Computed values

As5 P1, two-dimensional (2D) nanosheet, in-plane εxx = εyy = +3% by GGA-PBEsol (remark: doubtful) → electron affinity 4.1 eV
Si4 Ta3 Ti2 in No. 14 by HSE → calculated band gap 0.0 eV
Ag3BiSe4 in I-42m by r²SCAN → volume 28 Å³/atom
C₂H₄O₂SSe in No. 7, under an applied pressure of 3 GPa by PET-OMat-S+D3(BJ) (machine-learned potential) → lowest optical phonon at the zone centre (negative if imaginary) 82.34 cm⁻¹